At the r2SCAN+rVV10 with HSE06 band edges level, Se (10-10) on a CuCrO2 (11-20) substrate shows a valence band step from CuCrO2 to Se of 0.0601 eV and a conduction band step from CuCrO2 to Se of -1.63 eV. According to r2SCAN+rVV10 with HSE06 band edges, SrF2 (110) on an AlInN2 (100) [wurtzite (11-20)] substrate has a valence band step from AlInN2 to SrF2 of -4.47 eV and a conduction band step from AlInN2 to SrF2 of 2.08 eV. At the r2SCAN+rVV10 level, a SnSe2/WSi2N4 van der Waals heterostructure (remark: unreliable, as it has next to no gap) shows a binding energy between the layers of 16.0 meV/Å², an interlayer distance of 3.43 angstrom and an interfacial dipole of 0.133 eV. At the r2SCAN+rVV10 with HSE06 band edges level, an Al (100)/CaTa4O11 (10-12) stack (remark: this method failed a lab check: a barrier's change between two metals on one substrate) shows an n-SBH of 0.940 eV and a p-SBH of 4.01 eV.